When Ag$_7$S$_5$ (space group C2/m) is calculated with r2SCAN, the Im ε$_{inter}$ at ħω = 3 eV is 2.5 and the Im ε$_{inter}$ at ħω = 5 eV is 7.1.

When ordered Hf$_{0.5}$Ti$_{0.5}$C (space group R$\bar{3}$m) is calculated with r2SCAN, the Im ε$_{inter}$ at ħω = 3 eV is 13 and the Im ε$_{inter}$ at ħω = 5 eV is 9.9.